DFT results

formula	system	theory	remark	result
surface reaction cyclo[CH(SiCl)CHCHCHCH](ads) → cyclo[CH(Si)CHCHCHCH](ads) + Cl(ads) on NiSi(111) with mixed Ni/Si termination	-	r2SCAN+rVV10//rev-vdW-DF2	not checked against measurements	reaction energy (each species adsorbed separately) -0.73 eV
reaction Co(iPr-amd)2* + H* → Co(iPr-amd)* + HiPr-amd* on Co/Si-terminated CoSi(100)	HiPr-amd: N,N'-diisopropylacetamidine, iPr-amd: N,N'-diisopropylacetamidinate	rev-vdW-DF2	this method puts whole depositions too far uphill; close to its periodic image, so may depend on the cell's size	reaction energy (each species adsorbed separately) -0.53 eV
NH2/OH/NH-terminated amorphous Si2N2O (1.7, 3.4 and 3.4 groups/nm², respectively)	reaction O-H* + MoCl5 → O-MoCl4* + HCl at a full inhibitor layer of (dimethylamino)trimethylsilane (bound by SiMe3(NMe2) + H* → SiC3H9* + C2H7N; 2.5 per nm²), less one molecule per cell,, 1.18 nm² surface unit cell	optB88-vdW//r2SCAN+rVV10	not checked against measurements; its edge-sharing tetrahedra may be unusually reactive; one patch of a glass that a learned potential made; the slab has a lower form	reaction energy (from the separated reactants to the adsorbed products) -1.48 eV; reaction energy (from the separated reactants to the separated products) -1.02 eV
CH3NH(ads) → CH3(ads) + NH(ads) on mixed-terminated (Al/Co) CoAl(110)	-	RPBE//rev-vdW-DF2	not checked against measurements	reaction energy (each species adsorbed separately) -0.44 eV
the reaction SiClF3* → SiF3* + Cl* on Si-terminated MnP-type RhSi(011) (axes b < a < c)	-	optB88-vdW//rev-vdW-DF2	not checked against measurements	reaction energy (each species adsorbed separately) -1.19 eV
AlH3(ads) → AlH2(ads) + H(ads) on Al-terminated Al3Ti(110)	-	optB88-vdW//rev-vdW-DF2	this method puts whole depositions too far uphill	reaction energy (each species adsorbed separately) 0.10 eV
bare Si-Co-Si-terminated CoSi2(111) surface	reaction HfCl4 → HfCl3* + Cl*, 1.10 nm² surface unit cell	r2SCAN+rVV10	not checked against measurements	reaction energy (from the separated reactants to the adsorbed products) -1.26 eV
bond scission of adsorbed CH2CHCC that gives CHCHCC* and H* on molybdenum (321)	-	r2SCAN+rVV10//rev-vdW-DF2	not checked against measurements	reaction energy (each species adsorbed separately) -0.47 eV
F-terminated Si0.5Ge0.5(100)-(2×1) surface with one F per dimer atom	etch step (*Si)2GeF2 + F2(g) → (*Si)GeF3 + *SiF (F2 breaking the Ge-Si back bond; once the site has reacted with 1 F2), initial bond lengths at one Ge site: Ge–F 1.72 and 1.77 Å, Ge–Si 2.39 and 2.40 Å, cell area 1.22 nm²	ωB97M-V//r2SCAN+rVV10	not checked against measurements; one random arrangement of the alloy	reaction energy (from the separated reactants to the product) -6.73 eV; reaction energy (from the separated reactants to the product, at the best site found) -6.98 eV
F-covered Ge(111)	reaction H2(g) + F* → H* + HF(g) (exchange with a surface group; the two bonds swap partners) at a surface Ge atom, 1.25 nm² cell	RPBE//r2SCAN+rVV10	not checked against measurements; a state may be no true minimum	reaction energy (from the separated reactants to the adsorbed products, before desorption) 0.15 eV; desorption energy of the gaseous product -0.10 eV
RuH(PF3)3* → Ru(PF3)3* + H* step on ruthenium/silicon-terminated CsCl-type RuSi(110)	-	optB88-vdW//rev-vdW-DF2	this method puts whole depositions too far uphill	reaction energy (each species adsorbed separately) 0.12 eV
Si27C18O45H54 supercell representing low-k OSG (SiCOH) with 2 terminal methyls per 3 Si	reaction Si-O + H2 → Si-H + H-O of one molecule with one Si-O bond, mean value for 3 representative bonds	r2SCAN on r2SCAN+rVV10 geometries	the same calculation in r2SCAN+rVV10 missed its lab check on reaction energies; the glass is a bond-switching model	reaction energy (from the free gas and the empty glass, negative if favourable) 1.30 eV
dissociation of adsorbed Ti(NH2)Br3 into adsorbed Ti(NH2)Br2 and Br on the N/Ti-terminated TiN(100) surface	-	RPBE//rev-vdW-DF2	this method puts whole depositions too far uphill	reaction energy (each species adsorbed separately) 0.62 eV
Ir(111) with 1.0 O per nm² on its terrace	etch step *Ir + *O → IrO(g) (the Ir is an adatom, and takes O from the terrace), 1.02 nm² cell	rev-vdW-DF2//r2SCAN+rVV10	not checked against measurements; its electronic state is in doubt; the open-shell product is less sure	reaction energy (to the separated products) 4.78 eV
clean (001) surface of C54-type TiSi2	reaction HfCl4 → HfCl3* + Cl* at a full inhibitor layer of acetylacetone (enol) (bound by Hacac → C5H7O2* + H*; 2.6 per nm²), 1.57 nm² surface unit cell	rev-vdW-DF2//r2SCAN+rVV10	not checked against measurements; other bonds change too; the inhibitors move aside, over an unknown barrier; the slab has a lower form	reaction energy (from the separated reactants to the adsorbed products) 0.22 eV
C6H6* + O* → cyclo[CCHCHCHCHCH]* + OH* on the Rh(111) surface	-	optB88-vdW//rev-vdW-DF2	not checked against measurements	reaction energy (each species adsorbed separately) 0.98 eV
a-Ta2O5 with a surface OH coverage of 4.7 per nm²	reaction Hf(NEtMe)4 → Hf(NEtMe)3* + NEtMe* (Hf(NEtMe)4 = tetrakis(ethylmethylamido)hafnium), 1.27 nm² surface unit cell	ωB97M-V//r2SCAN+rVV10	not checked against measurements; one patch of a glass that a learned potential made; other bonds change too; the slab has a lower form	reaction energy (from the separated reactants to the adsorbed products, with the surface annealed) -1.81 eV
amorphous MoO3 with 4.1 OH/nm² (model of the native oxide on Mo)	reaction O-[C3H9Si]* + MoO2Cl2 → O-MoOCl2(O[C3H9Si])* at a full inhibitor layer of (dimethylamino)trimethylsilane (bound by SiMe3(NMe2) + H* → SiC3H9* + C2H7N; 2.7 per nm²), 1.46 nm² surface unit cell	HSE06-D3(BJ)//r2SCAN+rVV10	not checked against measurements; one patch of a glass that a learned potential made	reaction energy (from the separated reactants to the adsorbed products) -0.30 eV
α-cristobalite SiO2(101) with 4.9 single silanols per nm²	reaction O-H* + Hf(NEtMe)4 → O-Hf(NEtMe)3* + HNEtMe (first ligand exchange), 1.63 nm² cell	RPBE//r2SCAN+rVV10	not checked against measurements; other bonds change too	reaction energy (from the separated reactants to the separated products) -1.15 eV; reaction energy (from the separated reactants to the adsorbed products, before desorption) -0.60 eV; desorption energy of the gaseous product -0.55 eV
Re(0001) + 8.6 O nm⁻² (terrace)	etch step *ReO + *O → ReO2(g) (the Re is an adatom, and takes O from the terrace), surface unit cell of 1.05 nm²	RPBE//r2SCAN+rVV10	not checked against measurements; a structure isn't fully relaxed	reaction energy (to the adsorbed products, before desorption) 0.42 eV
SiBr3N(CH3)2(ads) → N(CH3)2(ads) + SiBr3(ads) on Si-terminated t-MoSi2(112)	-	r2SCAN+rVV10//rev-vdW-DF2	not checked against measurements	reaction energy (each species adsorbed separately) -1.00 eV
amorphous Si3N4 with 4.3 NH2 and 4.3 NH per nm²	reaction [C4H7O2]* + MoO2Cl2 → Cl* + [C4H7O2]MoO2Cl at a full inhibitor layer of butanoic acid (bound by nPrCOOH + NH2* → C4H7O2* + NH3; 4.3 per nm²), less one molecule per cell,, 1.16 nm² cell	optB88-vdW//r2SCAN+rVV10	not checked against measurements; its edge-sharing tetrahedra may be unusually reactive; one patch of a glass that a learned potential made; the slab has a lower form	reaction energy (from the separated reactants to the adsorbed products) -0.25 eV; reaction energy (from the separated reactants to the separated products) 0.78 eV
amorphous HfO2 with 6.7 OH per nm²	reaction [C4H9S]* + Hf(OtBu)4 → OtBu* + [C4H9S]Hf(OtBu)3 (Hf(OtBu)4 = tetrakis(tert-butoxo)hafnium) at a full inhibitor layer of butanethiol (bound by BuSH + OH* → C4H9S* + H2O; 3.3 per nm²), less one molecule per cell,, 1.19 nm² cell	HSE06-D3(BJ)//r2SCAN+rVV10	not checked against measurements; in the adsorbed product the ligand only bridges to the surface; one patch of a glass that a learned potential made	reaction energy (from the separated reactants to the adsorbed products) 0.00 eV
BH* + * → B* + H* on Co(0001), with * a surface site	-	RPBE//rev-vdW-DF2	not checked against measurements	reaction energy (each species adsorbed separately) 0.43 eV
*OH → *H + *O on Ru(0001), O precoverage 11.8 atoms/nm²	1.02 nm² surface supercell	RPBE//rev-vdW-DF2	not checked against measurements	reaction energy (each species adsorbed separately) 0.55 eV
native oxide of Co metal (wurtzite CoO(0001) model, 5.7 bridging OH groups per nm²)	reaction Ru(tmm)(CO)3 → C7H5O3Ru* + H* (by C-H scission, and then H2O leaves to the gas; Ru(tmm)(CO)3 = tricarbonyl(trimethylenemethane)ruthenium) at a full inhibitor layer of acetylacetone (enol) (bound by Hacac + OH* → C5H7O2* + H2O; 2.8 per nm²), less one molecule per cell,, 1.40 nm² surface unit cell	rev-vdW-DF2//r2SCAN+rVV10	not checked against measurements; other bonds change too; this method nearly closes the oxide's gap	reaction energy (from the separated reactants to the adsorbed products) 0.03 eV; reaction energy (from the separated reactants to the separated products) 0.75 eV
formation of HI* and Al* from AlI* and H* on the Al-terminated Al3Ta (110) facet	-	rev-vdW-DF2	this method puts whole depositions too far uphill; the surface itself rearranges	reaction energy (each species adsorbed separately) 1.07 eV
scission of CH3N(CH2)CHCHN(CH3)CH3* into CH3N(CH2)CHCHN(CH2)CH3* and H* on the (100) face of the δ phase of Ni2Si terminated by Ni (axes b < a < c)	-	r2SCAN+rVV10//rev-vdW-DF2	not checked against measurements	reaction energy (each species adsorbed separately) 0.00 eV
the reaction CH3N* → CH2N* + H* on Al/Sc-terminated Al3Sc(111)	-	rev-vdW-DF2	not checked against measurements	reaction energy (each species adsorbed separately) 0.66 eV
amorphous SiBCN with 8% H (modelled as Si28B24N54C8H10)	reaction Si-C + HF → Si-F + H-C of one molecule with one Si-C bond, at one 1.98 Å bond picked for a low transition state, with the attacked Si bonded to 3 N and 1 C, and the leaving C to 1 B and 3 Si at angles of 97°, 102° and 136° to the bond	rev-vdW-DF2 on r2SCAN+rVV10 geometries	the same calculation in r2SCAN+rVV10 missed its lab check on reaction energies; the glass is a bond-switching model; other bonds change too; this glass's gap and easiest reactions may be those of defects; the molecule splits at another bond first	reaction energy (from the free gas and the empty glass, negative if favourable) 1.31 eV
hydroxylated (0001) surface of α-Al2O3 with a bridging OH density of 15.3 nm⁻²	reaction O-H* + Ta(NMe2)5 → O-Ta(NMe2)4* + HNMe2 (first ligand exchange), surface cell area 1.37 nm²	HSE06-D3(BJ)//r2SCAN+rVV10	not checked against measurements; other bonds change too	reaction energy (from the separated reactants to the separated products) -0.42 eV
bond scission of adsorbed CH3N(CH3)CHO that gives CH3N(CH3)CO* and H* on copper (111)	-	rev-vdW-DF2	not checked against measurements	reaction energy (each species adsorbed separately) 0.40 eV